Within HSE06 on r2SCAN geometries, an H atom (of a hydroxyl; nearest O at 0.976 and 1.94 Å; its O has Ga at 1.91 Å (which has 4 O), Ga at 2.05 Å (6 O), Ga at 2.30 Å (6 O)) at interstitial H (charge +1; as a hydroxyl; nearest metals Ga at 2.3 Å, Ga at 2.4 Å, Ga at 2.7 Å, Ga at 2.7 Å and Ga at 3.0 Å) in amorphous Ga2O3 (remark: such values missed their lab check, which had only other elements; a learned potential made the glass) is found to have a quadrupole coupling C_Q of ²H of 0.263 MHz and a field-gradient asymmetry η of 0.06.

Within HSE06 on r2SCAN geometries, an H atom (neighbours Zn at 1.69 Å (which has 3 O), Zn at 1.76 Å (3 O); nearest O at 2.71 and 2.80 Å) at an O vacancy holding two H (charge +2; as one H on metal and a hydroxyl; the missing O was bonded to 2 In and 2 Zn; nearest metals Zn at 1.9 Å, Zn at 1.9 Å, In at 2.6 Å, In at 2.9 Å and Zn at 3.3 Å) in a-In-Zn-O (cation ratio In:Zn = 1:5) (remark: such values missed their lab check, which had only other elements; a learned potential made the glass) is found to have a quadrupole coupling C_Q of ²H of 0.057 MHz and a field-gradient asymmetry η of 0.22.